First-principles data

Si₂Ge-back-bonded Ge dangling bond near the interface of SiO$_{2}$ with strain-free Si$_{0.5}$Ge$_{0.5}$(001), 0.5 Å into the Si0.5Ge0.5 from interface 2, total charge 0, reaction: Ge-H + H2O → Ge-OH + H2 / HISS + transition-state theory with a kT/h prefactor (remark: one path at one site in one model; the products have a lower arrangement; not checked against measurements) / log10 k$_{r}$ (s⁻¹, ZPE-corrected, T = 125 °C) -2.3 / log10 k$_{r}$ (s⁻¹, ZPE-corrected, T = 400 °C) 4.1
reaction AlH3(N(CH3)3)* → AlH2(N(CH3)3)* + H* on Al-terminated γ-TiAl(110) precovered with 17.5 Al per nm², cell cross-section 1.37 nm^2 / rev-vdW-DF2 (remark: this method missed its lab check on clean surfaces' barriers) / forward barrier E$_{a}$,fwd, referenced to the adsorbed reactant 0.35 eV / transition-state energy referenced to the vapor-phase reactant -0.97 eV / transition-state energy relative to that on the clean surface, both referenced to the gas phase 0.71 eV
exchange reaction Ta(CH$_{3}$)Cl$_{4}$(g) + Al(CH$_{3}$)$_{3}$(g) → Ta(CH$_{3}$)$_{2}$Cl$_{3}$(g) + Al(CH$_{3}$)$_{2}$Cl(g) / collision-limit rate theory on PBE0-D3(BJ)//ωB97X-D3(BJ) (remark: not checked against measurements; no saddle was found, and the real rate may be far lower) / upper limit to log₁₀ k at 100 °C (high-pressure limit, k in cm³ molecule⁻¹ s⁻¹) -9.5 / upper limit to log₁₀ k at 200 °C (high-pressure limit, k in cm³ molecule⁻¹ s⁻¹) -9.5 / upper limit to log₁₀ k at 300 °C (high-pressure limit, k in cm³ molecule⁻¹ s⁻¹) -9.5 / upper limit to log₁₀ k at 400 °C (high-pressure limit, k in cm³ molecule⁻¹ s⁻¹) -9.4
AlN (0001) face with adsorbed fluorine (F/top-layer Al atomic ratio = 0.75), surface Al atom (bonded to F and 3 N; 1.8 Å below the adsorbate-free surface's top heavy atom; Al-F 1.66 Å, Al-N 1.88 to 1.91 Å) beside intact adsorbed Hf(NMe2)4, adsorbate coverage of 1.00 per nm² / r2SCAN on r2SCAN+rVV10 geometries (remark: the slab has an unscreened polarization field; partly dissociated, with a bond stretched by over 18%; a bond of the surface opens) / Al Bader charge (ground state) 2.43 e / Bader charge on Al in the core-hole state, including the charge of the hole 2.79 e
alpha-quartz GeO2 in P3121, Co on Ge's site / HSE06 hybrid DFT (remark: this charge state isn't settled) / shortest Co–O bond length, q = +3 1.73 Å / off-centre displacement of the Co atom at charge +3 1.93 Å / shortest Co–O bond length, q = 0 1.76 Å / off-centre displacement of the Co atom at charge 0 0.03 Å / shortest Co–O bond length, q = -1 1.83 Å / off-centre displacement of the Co atom at charge -1 0.06 Å
hydroxylated monoclinic HfO2(-111), with 2.3 terminal OH and 2.3 bridging OH per nm², band of the torsion of OH bonded to Hf (one mode per cell) at the reacting site before the step O-H* + O-MoO2Cl* → (O)2MoO2* + HCl (earlier: MoO2Cl2 binds at O-H and loses Cl as HCl), 1.3 nm² cell / r2SCAN+rVV10 (remark: not checked against measurements; other bonds also changed, which the equation doesn't show) / IR band intensity per simulation cell (electric field along the surface normal) 31 km/mol
hydroxylated α-Al2O3(0001), with 15.3 bridging OH per nm², reaction O-H* + Si3H8 → O-SiH2(SiH3)* + SiH4 (first ligand exchange), 1.37 nm² cell / transition-state theory on rev-vdW-DF2//r2SCAN+rVV10 (remark: r2SCAN+rVV10 missed its lab check on barriers) / common logarithm of the reaction rate in s⁻¹ per open site under 1 Torr of reactant gas at 100 °C -13.1 / common logarithm of the reaction rate in s⁻¹ per open site under 1 Torr of reactant gas at 200 °C -10.4 / common logarithm of the reaction rate in s⁻¹ per open site under 1 Torr of reactant gas at 300 °C -8.6 / common logarithm of the reaction rate in s⁻¹ per open site under 1 Torr of reactant gas at 400 °C -7.3 / base-10 log of the elementary-step rate constant, in s⁻¹, from the adsorbed initial state at 100 °C -6.9 / base-10 log of the elementary-step rate constant, in s⁻¹, from the adsorbed initial state at 200 °C -2.9
α-cristobalite SiO$_{2}$(101) surface with 4.9 single silanol groups per nm², band of the Si-O stretch of OH bonded to Si (mixed with the bend of OH bonded to Si; motion of the slab's own bonds; 5 modes per cell) at the reacting site before the step O-H* + GaMe3 → O-GaMe2* + CH4, supercell cross-section 1.6 nm² / rev-vdW-DF2 / mean internuclear distance r of the bonds taking part in the stretch 1.644 Å
Sr-substituted SrZrO$_{3}$ perovskite (1 Sr replacing Zr, 1 O vacancy, 8-f.u. cell), lowest-energy configuration found, zero stress, space group P1, pseudocubic axes a ≤ b ≤ c, single-domain response at 0 K and constant strain / DFT-LDA (remark: the same calculation in r2SCAN+rVV10 missed its lab check; the cell is polar, so this may be a frozen ferroelectric's response) / average static permittivity ⟨ε$_{s}$⟩ 30.5 / static relative permittivity along the a axis 29.1 / static dielectric tensor component ε$_{bb}$ 32.5 / c-axis static κ 30.0
monoclinic ZrO2 in P21/c, C on O's site next to Cl on O's site, charge +3, on the O site with 3 Zr at 2.05 to 2.16 Å, atom: C with 2 O at 1.44 to 1.53 Å and 5 Zr at 2.44 to 2.83 Å, part of the defect / PBEsol ΔSCF on r2SCAN geometries (remark: such values missed their lab check; less sure, as charge may have moved towards the hole) / ΔE$_{B}$(C 1s) relative to C_i (q = +4) -5.42 eV
(111) face of bare gold, ordered monolayer of the carboxylic acid C13H23F3O2 (R-COOH → RCOO* + ½ H2, R = 12,12,12-trifluorododecyl) / rev-vdW-DF2 (remark: not checked against measurements; without the herringbone reconstruction; a small difference, which magnifies errors) / ΔE per added molecule (3.43 → 3.92 molecules/nm², ΔE < 0 favorable) -0.4 eV / ΔE per added molecule (3.92 → 4.58 molecules/nm², ΔE < 0 favorable) -1.1 eV
the reaction RhCl(PF3)2* + B* → Rh(PF3)2* + BCl* on Rh(111) precovered with 23.5 B per nm², 1.57 nm² cell / RPBE//rev-vdW-DF2 (remark: the surface itself rearranges; a bond is so stretched that an adsorbate may be little more than its pieces; the layer rearranges into a higher form than its reference, and a lower one may exist; it may split as it lands; the layer has a lower arrangement that the search missed; the barrier may be far too high, as the path may not begin at the reactant's lowest pose; the search may have missed a lower arrangement of the layer) / E$_{TS}$ − E$_{IS}$, with the reactants adsorbed separately as the initial state 1.64 eV
combined attack of HF and H$_{3}$O⁺ in water that cleaves the Zr–N bond of the oxidized zirconium nitride surface model Zr(OH)$_{3}$-NHZr(OH)$_{3}$, pathway with the new ligand coordinating to the metal first, 3 additional explicit waters, preformed etchant complex at 1 mol/L / ωB97M-V/SMD//B3LYP-D4 (remark: this method missed its lab check; the change with temperature is unreliable; the metal has fewer neighbors than in many solids, so may react far more easily than its film; the metal may hold too few waters; ωB97M-V's barriers on metals are below measured ones; forms with a further bridge, which can be much lower, were left out) / effective activation Gibbs energy at 80 °C (maximum rise above the lowest preceding minimum, reactants included) 51.7 kJ mol⁻¹ / log10 of the reaction rate per bond in 1/s from the Eyring equation at 80 °C with the preassociated etchant complex at 1 M 5.2
4H-carborundum, O dopant on a C site paired with a Sc dopant on a Si site, C_h–Si_k site pair, total magnetization 1 μ_B (q = 0) and 0 μ_B (q = -1) / HSE06 + one-dimensional multiphonon theory (remark: such values missed their lab check badly, and real capture can be far faster) / electron capture cross section by direct multiphonon emission at 300 K for the defect in charge state 0 9.9e-15 cm² / electron capture cross section by direct multiphonon emission at 150 K for the defect in charge state 0 1.6e-14 cm² / electron capture cross section by direct multiphonon emission at 450 K for the defect in charge state 0 7.1e-15 cm² / C$_{n}$ (300 K, direct multiphonon capture, defect charge q = 0 before capture) 1.9e-07 cm³/s / E$_{σ}$ for electron capture near 300 K, initial charge state q = 0 -0.02 eV
the reaction SiH2I2* → SiH2I* + I* on Co/Si-terminated CoSi(100) precovered with 4.3 PF3 per nm², 1.17 nm² cell / RPBE//rev-vdW-DF2 (remark: only an estimate, as no saddle converged; the reactant is unbound in this method, so this means little) / forward barrier E$_{a}$,fwd, referenced to the adsorbed reactant 2.29 eV
hexagonal Pd$_{2}$Si (dipalladium silicide) in #189, vacancy-mediated Ti diffusion, replacing palladium, with a palladium-site vacancy as its partner / r2SCAN meta-GGA (remark: not checked against measurements; activation energies built on it missed their lab check) / in-plane migration barrier, (001) plane 1.32 eV / E$_{saddle}$,max (solute hops) − E$_{min}$ (solute–vacancy pair) 1.32 eV